Calculated properties

Al<sub>3</sub>As<sub>2</sub>Sb(10-10) surface (P6<sub>3</sub>mc, no. 186), 7.1 Å slab | WC (remark: doubtful: it includes the strain energy of another functional's geometry) | surface energy 0.60 J/m²
ZrRhZnIn(110) surface (F-43m, no. 216), 4.6 Å slab | SevenNet-l3i5 (machine-learned potential) | surface energy 0.83 J/m²